1. monoclinic gallium aluminum nitride (Ga₂Al₅N₇) (C2/m, No. 12): PET-MAD-S 1.6+D3(BJ) (machine-learned potential) lowest optical phonon frequency at Γ (imaginary shown as negative) 194.0 cm⁻¹
2. rhombohedral Rh₂Cu₂Zn₃ intermetallic (R-3m, No. 166): DFT-HSE06 elastic stiffness constant C33 234.1 GPa, elastic stiffness constant C44 33.76 GPa, Poisson's ratio (Voigt–Reuss–Hill average) 0.362
3. ScRhCuSi2 (I-4m2), neutral Si-on-Rh antisite, 25-atom cell: HSE03 density of electronic states g(E) within roughly 0.4 eV on either side of the Fermi level 0.373 states/eV per atom
4. Sr2CuOsO6 (I4/m), (100) surface, 5.3 Å film: DFT (LDA) (remark: doubtful: it includes the strain energy of another functional's geometry) surface energy 1.05 J/m2
5. monoclinic Fr₂GeAs₂ (C2/c, No. 15), neutral antisite Ge on the As sublattice (GeAs), 30-atom supercell, referenced to the pure elements: DFT-r2SCAN formation energy 1.29 eV
6. tetragonal lithium silver bromide (LiAg₃Br₄) (I-42m, No. 121): DFT-r2SCAN computed largest energy gap near the Fermi level 2.174 eV, computed highest occupied to lowest unoccupied eigenvalue gap 2.174 eV
7. delafossite silver aluminium oxide (R-3m, No. 166), P incorporated on the Al sublattice (PAl), 1 out of 7: WC (remark: doubtful: it includes the strain energy of another functional's geometry) substitution energy E_sub 4.90 eV
8. Co3Si (P63/mmc), Mg substituting for Si, 1 in 6: PBEsol+DMFT largest long-lived d-shell local moment in the paramagnetic state 0.439 Bohr magnetons, largest instantaneous d-shell magnetic moment 1.476 Bohr magnetons